Pd7Al (Fm-3m)
functional: DFT (PBEsol)
volume: 14.4 Å³ per atom

LaZnGe3 (I-4m2)
functional: HSE06 hybrid DFT
volume: 21.3 Å³ per atom